DFT results

At the LAK level, GeO6Si2 (space group C2, #5) (remark: doubtful: it includes the strain energy of another functional's geometry) shows an enthalpy of formation of -2.65 eV per atom.
Experiment gives O2Si (P3121) a formation enthalpy of -911 kJ/mol, or -3.15 eV/atom (α quartz, 298.15 K). At the MACE-MPA-0 (machine-learned potential) level, α-quartz O2Si shows an enthalpy of formation of -2.97 eV per atom.